DFT results

When a free pair of neutral tellurium and iodine atoms (lowest electronic state found, relative to the separated-atom limit) is calculated with scalar-relativistic PBE0 (remark: not checked against measurements), the E_int at R = 1.4 Å is 67.68 eV, the E_int at R = 1.5 Å is 46.47 eV, the E_int at R = 1.6 Å is 31.45 eV, the E_int at R = 1.8 Å is 13.18 eV, the E_int at R = 2 Å is 4.171 eV and the E_int at R = 2.2 Å is -0.014 eV.
We ran scalar-relativistic LDA on a free pair of neutral calcium and technetium atoms (lowest electronic state found, relative to the separated-atom limit) (remark: not checked against measurements) and found that its E_int at R = 1.2 Å is 41.98 eV, its E_int at R = 1.3 Å is 24.98 eV, its E_int at R = 1.4 Å is 14.06 eV, its E_int at R = 1.5 Å is 7.164 eV, its E_int at R = 1.6 Å is 2.990 eV and its E_int at R = 1.8 Å is -0.621 eV.
When a free pair of neutral barium and iridium atoms (lowest electronic state found, relative to the separated-atom limit) is calculated with scalar-relativistic MP2 (remark: not checked against measurements; lacks spin-orbit coupling, which matters here), the E_int at R = 1.2 Å is 128.9 eV, the E_int at R = 1.3 Å is 79.34 eV, the E_int at R = 1.4 Å is 47.92 eV, the E_int at R = 1.5 Å is 27.80 eV, the E_int at R = 1.6 Å is 14.89 eV and the E_int at R = 2.2 Å is -4.374 eV.
When a free pair of neutral niobium and thallium atoms (lowest electronic state found, relative to the separated-atom limit) is calculated with scalar-relativistic PBE0 (remark: not checked against measurements; lacks spin-orbit coupling, which matters here), the E_int at R = 1.1 Å is 181.4 eV, the E_int at R = 1.2 Å is 120.0 eV, the E_int at R = 1.3 Å is 80.68 eV, the E_int at R = 1.4 Å is 54.46 eV, the E_int at R = 1.5 Å is 36.80 eV and the E_int at R = 1.6 Å is 24.80 eV.
When a free pair of neutral niobium and iridium atoms (lowest electronic state found, relative to the separated-atom limit) is calculated with scalar-relativistic CCSD(T) (remark: not checked against measurements), the E_int at R = 0.45 Å is 5078.6 eV, the E_int at R = 0.5 Å is 3586.7 eV, the E_int at R = 0.6 Å is 1922.2 eV, the E_int at R = 0.7 Å is 1106.5 eV, the E_int at R = 0.8 Å is 651.5 eV and the E_int at R = 0.9 Å is 385.1 eV.
We ran scalar-relativistic r²SCAN on a free pair of neutral technetium and indium atoms (lowest electronic state found, relative to the separated-atom limit) (remark: not checked against measurements) and found that its E_int at R = 0.8 Å is 588.0 eV, its E_int at R = 0.9 Å is 359.4 eV and its E_int at R = 1 Å is 229.3 eV.
When a free pair of neutral antimony and lutetium atoms (lowest electronic state found, relative to the separated-atom limit) is calculated with scalar-relativistic CCSD(T) (remark: not checked against measurements), the E_int at R = 1.8 Å is 9.584 eV, the E_int at R = 2 Å is 2.832 eV, the E_int at R = 2.2 Å is -0.455 eV and the E_int at R = 2.4 Å is -1.831 eV.
We ran scalar-relativistic PBE0 on a free pair of neutral chlorine and strontium atoms (lowest electronic state found, relative to the separated-atom limit) (remark: not checked against measurements) and found that its E_int at R = 1.8 Å is 2.893 eV, its E_int at R = 2 Å is -1.427 eV and its E_int at R = 2.2 Å is -3.447 eV.
We ran scalar-relativistic MP2 on an isolated pair of neutral Kr and W atoms (lowest electronic state found, relative to the separate atoms) (remark: not checked against measurements; lacks spin-orbit coupling, which matters here) and found that its E_int at R = 1.8 Å is 8.297 eV, its E_int at R = 2 Å is 3.976 eV, its E_int at R = 2.2 Å is 2.025 eV, its E_int at R = 2.4 Å is 0.954 eV, its E_int at R = 2.6 Å is 0.456 eV and its E_int at R = 2.8 Å is 0.211 eV.
When a free pair of neutral aluminum and cobalt atoms (lowest electronic state found, relative to the separated-atom limit) is calculated with scalar-relativistic PBE0 (remark: not checked against measurements), the E_int at R = 1.6 Å is 2.418 eV, the E_int at R = 1.8 Å is 0.052 eV and the E_int at R = 2 Å is -0.987 eV.
When an isolated pair of neutral Na and Zr atoms (lowest electronic state found, relative to the separate atoms) is calculated with scalar-relativistic PBE0 (remark: not checked against measurements), the E_int at R = 0.5 Å is 909.9 eV, the E_int at R = 0.6 Å is 511.3 eV, the E_int at R = 0.7 Å is 297.2 eV, the E_int at R = 0.8 Å is 183.8 eV, the E_int at R = 0.9 Å is 120.5 eV and the E_int at R = 1 Å is 82.22 eV.
We ran scalar-relativistic ωB97M-V on a free pair of neutral nitrogen and antimony atoms (lowest electronic state found, relative to the separated-atom limit) (remark: not checked against measurements) and found that its E_int at R = 1.6 Å is -2.014 eV and its E_int at R = 1.8 Å is -3.212 eV.